Relaxed structures from a DFT study of the reaction H2S(g) → SH* + H* (dissociative adsorption; SH goes to the Ga atom and H to the P atom) at the two atoms of one dimer (bare Ga and bare P) on clean GaP(001)-2×4 with mixed dimers

They can include metastable forms, forms that only their symmetry keeps from distorting, and reference structures, such as a clean host or a free molecule. Many lattices were held, and may come from another functional. Learned potentials proposed many of the starting structures, and made any amorphous part.

A slab (50 Ga, 26 H, 50 P and 1 S atoms), relaxed in r2SCAN+rVV10 with the first 56 atoms held:
127
Lattice="15.3776 0 0 0 15.3776 0 0 0 25" pbc="T T F"
H 0.835 0 6
H 3.01 0 6
H 6.854 0 6
H 8.524 0 6
H 10.698 0 6
H 14.543 0 6
H 3.01 3.844 6
H 4.679 3.844 6
H 6.854 3.844 6
H 10.698 3.844 6
H 12.368 3.844 6
H 14.543 3.844 6
H 0.835 7.689 6
H 3.01 7.689 6
H 6.854 7.689 6
H 8.524 7.689 6
H 10.698 7.689 6
H 14.543 7.689 6
H 3.01 11.533 6
H 4.679 11.533 6
H 6.854 11.533 6
H 10.698 11.533 6
H 12.368 11.533 6
H 14.543 11.533 6
P 1.922 0 6.929
P 5.767 0 6.929
P 9.611 0 6.929
P 13.455 0 6.929
P 1.922 3.844 6.929
P 5.767 3.844 6.929
P 9.611 3.844 6.929
P 13.455 3.844 6.929
P 1.922 7.689 6.929
P 5.767 7.689 6.929
P 9.611 7.689 6.929
P 13.455 7.689 6.929
P 1.922 11.533 6.929
P 5.767 11.533 6.929
P 9.611 11.533 6.929
P 13.455 11.533 6.929
Ga 1.922 1.922 8.288
Ga 5.767 1.922 8.288
Ga 9.611 1.922 8.288
Ga 13.455 1.922 8.288
Ga 1.922 5.767 8.288
Ga 5.767 5.767 8.288
Ga 9.611 5.767 8.288
Ga 13.455 5.767 8.288
Ga 1.922 9.611 8.288
Ga 5.767 9.611 8.288
Ga 9.611 9.611 8.288
Ga 13.455 9.611 8.288
Ga 1.922 13.455 8.288
Ga 5.767 13.455 8.288
Ga 9.611 13.455 8.288
Ga 13.455 13.455 8.288
P 3.85 1.91 9.618
P 11.561 1.909 9.618
P 7.705 1.972 9.626
P 7.705 5.719 9.599
P 3.851 5.774 9.625
P 11.561 5.778 9.625
P 3.85 9.599 9.618
P 11.562 9.598 9.618
P 7.705 9.66 9.628
P 7.705 13.406 9.602
P 3.851 13.46 9.627
P 11.561 13.464 9.627
P 0.021 1.958 9.729
P 0.021 5.739 9.738
P 0.021 9.646 9.73
P 0.02 13.427 9.739
Ga 7.738 7.673 10.889
Ga 7.738 15.364 10.883
Ga 3.91 0.002 10.952
Ga 11.664 0.004 10.957
Ga 3.914 3.835 10.987
Ga 11.533 3.836 10.981
Ga 7.766 3.864 11.025
Ga 3.91 7.693 10.952
Ga 11.662 7.694 10.956
Ga 3.916 11.521 10.991
Ga 11.528 11.523 10.985
Ga 7.765 11.551 11.031
Ga 0.045 0.01 11.119
Ga 0.049 7.698 11.122
Ga 0.081 3.843 11.194
Ga 0.08 11.531 11.194
P 5.836 7.64 12.224
P 9.684 7.641 12.183
P 5.84 15.333 12.228
P 9.681 15.333 12.184
P 5.857 3.881 12.364
P 9.635 3.88 12.398
P 5.857 11.562 12.376
P 9.631 11.56 12.409
P 2.06 0.035 12.506
P 13.398 3.817 12.522
P 2.063 7.715 12.506
P 13.396 11.502 12.525
P 13.459 0.032 12.557
P 2.089 3.823 12.572
P 13.46 7.715 12.553
P 2.087 11.506 12.573
Ga 3.141 5.794 13.417
Ga 12.37 5.782 13.413
Ga 3.112 13.486 13.407
Ga 12.383 13.471 13.408
Ga 3.252 1.901 13.528
Ga 12.245 1.909 13.532
Ga 3.254 9.578 13.527
Ga 12.242 9.585 13.527
Ga 9.561 1.839 13.598
Ga 5.933 1.859 13.607
Ga 5.941 9.532 13.611
Ga 9.554 9.513 13.606
Ga 5.664 5.826 13.798
Ga 9.843 5.844 13.788
Ga 5.622 13.508 13.805
Ga 9.871 13.525 13.795
Ga 7.746 14.485 14.725
Ga 7.754 6.71 14.874
P 7.751 1.456 15.109
P 7.751 9.106 15.113
S 7.775 6.149 17.441
H 9.106 6.039 17.57
H 7.795 7.462 17.731

A slab (50 Ga, 26 H, 50 P and 1 S atoms), relaxed in r2SCAN+rVV10 with the first 56 atoms held:
127
Lattice="15.3776 0 0 0 15.3776 0 0 0 25" pbc="T T F"
H 0.835 0 6
H 3.01 0 6
H 6.854 0 6
H 8.524 0 6
H 10.698 0 6
H 14.543 0 6
H 3.01 3.844 6
H 4.679 3.844 6
H 6.854 3.844 6
H 10.698 3.844 6
H 12.368 3.844 6
H 14.543 3.844 6
H 0.835 7.689 6
H 3.01 7.689 6
H 6.854 7.689 6
H 8.524 7.689 6
H 10.698 7.689 6
H 14.543 7.689 6
H 3.01 11.533 6
H 4.679 11.533 6
H 6.854 11.533 6
H 10.698 11.533 6
H 12.368 11.533 6
H 14.543 11.533 6
P 1.922 0 6.929
P 5.767 0 6.929
P 9.611 0 6.929
P 13.455 0 6.929
P 1.922 3.844 6.929
P 5.767 3.844 6.929
P 9.611 3.844 6.929
P 13.455 3.844 6.929
P 1.922 7.689 6.929
P 5.767 7.689 6.929
P 9.611 7.689 6.929
P 13.455 7.689 6.929
P 1.922 11.533 6.929
P 5.767 11.533 6.929
P 9.611 11.533 6.929
P 13.455 11.533 6.929
Ga 1.922 1.922 8.288
Ga 5.767 1.922 8.288
Ga 9.611 1.922 8.288
Ga 13.455 1.922 8.288
Ga 1.922 5.767 8.288
Ga 5.767 5.767 8.288
Ga 9.611 5.767 8.288
Ga 13.455 5.767 8.288
Ga 1.922 9.611 8.288
Ga 5.767 9.611 8.288
Ga 9.611 9.611 8.288
Ga 13.455 9.611 8.288
Ga 1.922 13.455 8.288
Ga 5.767 13.455 8.288
Ga 9.611 13.455 8.288
Ga 13.455 13.455 8.288
P 3.849 1.912 9.618
P 11.562 1.91 9.617
P 7.705 1.968 9.623
P 7.705 5.718 9.6
P 3.851 5.774 9.625
P 11.56 5.776 9.625
P 3.85 9.597 9.623
P 11.561 9.596 9.622
P 7.705 9.657 9.627
P 7.705 13.404 9.603
P 3.849 13.466 9.624
P 11.563 13.47 9.625
P 0.02 1.959 9.73
P 0.021 5.738 9.74
P 0.021 9.645 9.73
P 0.02 13.428 9.739
Ga 7.738 7.673 10.888
Ga 7.738 15.363 10.884
Ga 3.907 0.005 10.952
Ga 11.664 0.009 10.958
Ga 3.91 3.836 10.989
Ga 11.535 3.836 10.985
Ga 7.765 3.858 11.023
Ga 3.919 7.688 10.958
Ga 11.65 7.688 10.961
Ga 3.916 11.53 10.982
Ga 7.765 11.545 11.026
Ga 11.529 11.531 10.976
Ga 0.043 0.012 11.119
Ga 0.048 7.698 11.121
Ga 0.079 3.842 11.201
Ga 0.08 11.53 11.187
P 5.847 7.627 12.234
P 9.673 7.631 12.191
P 5.838 15.336 12.225
P 9.682 15.338 12.184
P 5.854 3.88 12.358
P 9.634 3.882 12.394
P 5.854 11.578 12.365
P 9.634 11.58 12.398
P 2.057 0.038 12.505
P 13.394 3.824 12.526
P 2.062 7.689 12.509
P 13.402 11.519 12.523
P 13.46 0.038 12.558
P 2.09 3.829 12.574
P 13.459 7.69 12.555
P 2.082 11.521 12.571
Ga 3.182 5.779 13.45
Ga 12.323 5.768 13.445
Ga 3.115 13.502 13.417
Ga 12.379 13.489 13.418
Ga 3.251 1.909 13.528
Ga 12.24 1.918 13.539
Ga 3.179 9.573 13.482
Ga 12.319 9.583 13.479
Ga 9.553 1.846 13.6
Ga 5.931 1.863 13.608
Ga 5.782 9.545 13.576
Ga 9.716 9.532 13.569
Ga 5.733 5.815 13.82
Ga 9.772 5.839 13.811
Ga 5.626 13.518 13.807
Ga 9.868 13.537 13.798
Ga 7.746 14.506 14.725
P 7.753 8.939 14.857
P 7.747 1.464 15.111
Ga 7.753 6.419 15.185
H 7.767 9.604 16.106
S 7.651 6.072 17.404
H 8.938 6.375 17.63

A slab (50 Ga, 26 H, 50 P and 1 S atoms), relaxed in r2SCAN+rVV10 with the first 56 atoms held:
127
Lattice="15.3776 0 0 0 15.3776 0 0 0 25" pbc="T T F"
H 0.835 0 6
H 3.01 0 6
H 6.854 0 6
H 8.524 0 6
H 10.698 0 6
H 14.543 0 6
H 3.01 3.844 6
H 4.679 3.844 6
H 6.854 3.844 6
H 10.698 3.844 6
H 12.368 3.844 6
H 14.543 3.844 6
H 0.835 7.689 6
H 3.01 7.689 6
H 6.854 7.689 6
H 8.524 7.689 6
H 10.698 7.689 6
H 14.543 7.689 6
H 3.01 11.533 6
H 4.679 11.533 6
H 6.854 11.533 6
H 10.698 11.533 6
H 12.368 11.533 6
H 14.543 11.533 6
P 1.922 0 6.929
P 5.767 0 6.929
P 9.611 0 6.929
P 13.455 0 6.929
P 1.922 3.844 6.929
P 5.767 3.844 6.929
P 9.611 3.844 6.929
P 13.455 3.844 6.929
P 1.922 7.689 6.929
P 5.767 7.689 6.929
P 9.611 7.689 6.929
P 13.455 7.689 6.929
P 1.922 11.533 6.929
P 5.767 11.533 6.929
P 9.611 11.533 6.929
P 13.455 11.533 6.929
Ga 1.922 1.922 8.288
Ga 5.767 1.922 8.288
Ga 9.611 1.922 8.288
Ga 13.455 1.922 8.288
Ga 1.922 5.767 8.288
Ga 5.767 5.767 8.288
Ga 9.611 5.767 8.288
Ga 13.455 5.767 8.288
Ga 1.922 9.611 8.288
Ga 5.767 9.611 8.288
Ga 9.611 9.611 8.288
Ga 13.455 9.611 8.288
Ga 1.922 13.455 8.288
Ga 5.767 13.455 8.288
Ga 9.611 13.455 8.288
Ga 13.455 13.455 8.288
P 3.849 1.915 9.617
P 11.562 1.912 9.618
P 7.705 1.972 9.628
P 7.705 5.714 9.604
P 3.852 5.767 9.631
P 11.56 5.772 9.632
P 3.849 9.599 9.617
P 11.562 9.598 9.617
P 7.705 9.659 9.623
P 7.705 13.41 9.599
P 3.85 13.466 9.625
P 11.561 13.47 9.627
P 0.02 1.957 9.731
P 0.02 5.738 9.74
P 0.02 9.648 9.729
P 0.02 13.428 9.739
Ga 3.91 7.69 10.949
Ga 7.738 7.675 10.881
Ga 7.736 15.364 10.889
Ga 3.901 0.01 10.951
Ga 11.664 0.012 10.959
Ga 3.916 3.828 11.002
Ga 11.525 3.829 10.996
Ga 7.762 3.859 11.035
Ga 11.664 7.693 10.955
Ga 3.912 11.525 10.983
Ga 11.533 11.527 10.979
Ga 7.767 11.552 11.019
Ga 0.04 0.009 11.126
Ga 0.043 7.7 11.117
Ga 0.079 3.842 11.197
Ga 0.081 11.533 11.193
P 5.841 7.644 12.225
P 9.681 7.645 12.181
P 5.829 15.333 12.218
P 9.685 15.335 12.18
P 5.859 3.864 12.39
P 9.624 3.863 12.422
P 5.856 11.569 12.354
P 9.633 11.564 12.392
P 2.058 0.028 12.508
P 13.395 3.812 12.531
P 2.059 7.724 12.503
P 13.396 11.51 12.523
P 13.455 0.032 12.561
P 2.085 3.811 12.581
P 13.459 7.721 12.557
P 2.088 11.513 12.572
Ga 3.108 5.795 13.406
Ga 12.382 5.783 13.406
Ga 3.137 13.485 13.415
Ga 12.366 13.475 13.416
Ga 3.249 9.59 13.518
Ga 12.25 9.6 13.527
Ga 5.951 1.828 13.63
Ga 9.534 1.813 13.626
Ga 3.254 1.882 13.55
Ga 12.235 1.902 13.559
Ga 9.572 9.527 13.596
Ga 5.925 9.551 13.597
Ga 5.619 5.821 13.805
Ga 9.868 5.84 13.791
Ga 5.661 13.515 13.78
Ga 9.836 13.533 13.77
Ga 7.742 6.801 14.729
Ga 7.751 14.389 14.857
P 7.746 1.394 15.15
P 7.749 9.16 15.102
H 7.71 12.087 16.734
S 7.623 13.334 17.24
H 8.922 13.35 17.585

A slab (50 Ga, 26 H, 50 P and 1 S atoms), relaxed in r2SCAN+rVV10 with the first 56 atoms held:
127
Lattice="15.3776 0 0 0 15.3776 0 0 0 25" pbc="T T F"
H 0.835 0 6
H 3.01 0 6
H 6.854 0 6
H 8.524 0 6
H 10.698 0 6
H 14.543 0 6
H 3.01 3.844 6
H 4.679 3.844 6
H 6.854 3.844 6
H 10.698 3.844 6
H 12.368 3.844 6
H 14.543 3.844 6
H 0.835 7.689 6
H 3.01 7.689 6
H 6.854 7.689 6
H 8.524 7.689 6
H 10.698 7.689 6
H 14.543 7.689 6
H 3.01 11.533 6
H 4.679 11.533 6
H 6.854 11.533 6
H 10.698 11.533 6
H 12.368 11.533 6
H 14.543 11.533 6
P 1.922 0 6.929
P 5.767 0 6.929
P 9.611 0 6.929
P 13.455 0 6.929
P 1.922 3.844 6.929
P 5.767 3.844 6.929
P 9.611 3.844 6.929
P 13.455 3.844 6.929
P 1.922 7.689 6.929
P 5.767 7.689 6.929
P 9.611 7.689 6.929
P 13.455 7.689 6.929
P 1.922 11.533 6.929
P 5.767 11.533 6.929
P 9.611 11.533 6.929
P 13.455 11.533 6.929
Ga 1.922 1.922 8.288
Ga 5.767 1.922 8.288
Ga 9.611 1.922 8.288
Ga 13.455 1.922 8.288
Ga 1.922 5.767 8.288
Ga 5.767 5.767 8.288
Ga 9.611 5.767 8.288
Ga 13.455 5.767 8.288
Ga 1.922 9.611 8.288
Ga 5.767 9.611 8.288
Ga 9.611 9.611 8.288
Ga 13.455 9.611 8.288
Ga 1.922 13.455 8.288
Ga 5.767 13.455 8.288
Ga 9.611 13.455 8.288
Ga 13.455 13.455 8.288
P 3.849 1.91 9.622
P 11.558 1.91 9.614
P 7.706 1.976 9.627
P 7.705 5.72 9.602
P 3.85 5.772 9.63
P 11.561 5.777 9.625
P 3.849 9.599 9.62
P 11.559 9.599 9.614
P 7.706 9.661 9.628
P 7.705 13.408 9.602
P 3.851 13.459 9.629
P 11.561 13.464 9.627
P 0.022 1.958 9.729
P 0.021 5.74 9.739
P 0.022 9.649 9.73
P 0.021 13.426 9.738
Ga 7.744 7.676 10.888
Ga 7.74 15.367 10.883
Ga 3.91 0.001 10.953
Ga 11.66 0.006 10.951
Ga 3.916 3.834 10.996
Ga 11.53 3.836 10.978
Ga 7.774 3.867 11.03
Ga 3.909 7.692 10.956
Ga 11.66 7.695 10.951
Ga 3.914 11.52 10.995
Ga 11.53 11.522 10.982
Ga 7.768 11.553 11.028
Ga 0.045 0.009 11.116
Ga 0.041 7.703 11.12
Ga 0.078 3.843 11.192
Ga 0.082 11.532 11.195
P 5.841 7.641 12.227
P 9.687 7.639 12.188
P 5.842 15.329 12.227
P 9.683 15.334 12.184
P 5.862 3.874 12.369
P 9.641 3.886 12.409
P 5.859 11.561 12.373
P 9.634 11.567 12.404
P 2.06 0.035 12.506
P 13.461 0.031 12.55
P 13.386 3.814 12.497
P 2.058 7.723 12.52
P 13.445 7.732 12.53
P 13.399 11.504 12.523
P 2.083 3.827 12.589
P 2.088 11.506 12.579
Ga 3.152 5.804 13.408
Ga 3.116 13.487 13.409
Ga 12.387 13.472 13.401
Ga 3.258 1.895 13.538
Ga 12.25 1.905 13.519
Ga 12.485 5.786 13.527
Ga 3.262 9.587 13.549
Ga 12.25 9.596 13.542
Ga 9.565 1.839 13.6
Ga 5.951 1.851 13.61
Ga 5.954 9.535 13.614
Ga 9.562 9.522 13.599
Ga 5.667 5.816 13.805
Ga 9.954 5.839 13.799
Ga 5.627 13.502 13.806
Ga 9.879 13.529 13.795
H 15.212 5.707 14.725
Ga 7.812 6.777 14.721
Ga 7.749 14.475 14.727
P 7.76 1.442 15.111
P 7.766 9.124 15.112
S 14.164 5.863 15.553
H 14.14 4.556 15.865

A slab (50 Ga, 26 H, 50 P and 1 S atoms), relaxed in r2SCAN+rVV10 with the first 56 atoms held:
127
Lattice="15.3776 0 0 0 15.3776 0 0 0 25" pbc="T T F"
H 0.835 0 6
H 3.01 0 6
H 6.854 0 6
H 8.524 0 6
H 10.698 0 6
H 14.543 0 6
H 3.01 3.844 6
H 4.679 3.844 6
H 6.854 3.844 6
H 10.698 3.844 6
H 12.368 3.844 6
H 14.543 3.844 6
H 0.835 7.689 6
H 3.01 7.689 6
H 6.854 7.689 6
H 8.524 7.689 6
H 10.698 7.689 6
H 14.543 7.689 6
H 3.01 11.533 6
H 4.679 11.533 6
H 6.854 11.533 6
H 10.698 11.533 6
H 12.368 11.533 6
H 14.543 11.533 6
P 1.922 0 6.929
P 5.767 0 6.929
P 9.611 0 6.929
P 13.455 0 6.929
P 1.922 3.844 6.929
P 5.767 3.844 6.929
P 9.611 3.844 6.929
P 13.455 3.844 6.929
P 1.922 7.689 6.929
P 5.767 7.689 6.929
P 9.611 7.689 6.929
P 13.455 7.689 6.929
P 1.922 11.533 6.929
P 5.767 11.533 6.929
P 9.611 11.533 6.929
P 13.455 11.533 6.929
Ga 1.922 1.922 8.288
Ga 5.767 1.922 8.288
Ga 9.611 1.922 8.288
Ga 13.455 1.922 8.288
Ga 1.922 5.767 8.288
Ga 5.767 5.767 8.288
Ga 9.611 5.767 8.288
Ga 13.455 5.767 8.288
Ga 1.922 9.611 8.288
Ga 5.767 9.611 8.288
Ga 9.611 9.611 8.288
Ga 13.455 9.611 8.288
Ga 1.922 13.455 8.288
Ga 5.767 13.455 8.288
Ga 9.611 13.455 8.288
Ga 13.455 13.455 8.288
P 3.85 1.91 9.618
P 11.561 1.911 9.619
P 7.706 1.972 9.626
P 7.705 5.718 9.6
P 3.85 5.775 9.626
P 11.561 5.778 9.627
P 3.849 9.6 9.618
P 11.562 9.599 9.618
P 7.705 9.659 9.628
P 7.704 13.406 9.602
P 3.851 13.457 9.628
P 11.561 13.465 9.628
P 0.02 1.959 9.73
P 0.02 5.739 9.739
P 0.021 9.645 9.731
P 0.02 13.426 9.738
Ga 3.909 0.001 10.949
Ga 7.738 7.673 10.889
Ga 7.738 15.364 10.884
Ga 11.661 0.006 10.957
Ga 3.913 3.835 10.987
Ga 11.531 3.837 10.986
Ga 7.768 3.863 11.026
Ga 3.905 7.695 10.953
Ga 11.664 7.696 10.958
Ga 3.912 11.518 10.995
Ga 11.529 11.523 10.986
Ga 7.764 11.551 11.029
Ga 0.039 0.01 11.117
Ga 0.044 7.698 11.124
Ga 0.079 3.844 11.195
Ga 0.08 11.531 11.194
P 5.833 7.639 12.223
P 9.685 7.638 12.181
P 5.839 15.328 12.226
P 9.68 15.332 12.186
P 5.857 3.875 12.364
P 9.632 3.879 12.404
P 5.856 11.559 12.375
P 9.63 11.56 12.407
P 2.058 0.032 12.502
P 13.397 3.822 12.527
P 2.061 7.716 12.51
P 13.397 11.502 12.525
P 13.458 0.034 12.557
P 2.088 3.824 12.573
P 13.459 7.719 12.559
P 2.085 11.501 12.578
Ga 3.136 5.796 13.419
Ga 12.37 5.787 13.421
Ga 3.109 13.484 13.407
Ga 12.386 13.471 13.407
Ga 3.248 1.898 13.52
Ga 12.244 1.91 13.533
Ga 3.256 9.575 13.543
Ga 12.24 9.591 13.538
Ga 9.56 1.837 13.604
Ga 5.929 1.851 13.607
Ga 5.95 9.53 13.61
Ga 9.55 9.512 13.599
Ga 5.665 5.821 13.792
Ga 9.844 5.846 13.793
Ga 5.622 13.504 13.805
Ga 9.875 13.524 13.795
Ga 7.748 14.477 14.727
Ga 7.752 6.716 14.867
P 7.747 1.446 15.109
P 7.754 9.11 15.112
S 7.792 6.14 17.427
H 6.475 6.29 17.638
H 8.037 7.43 17.722
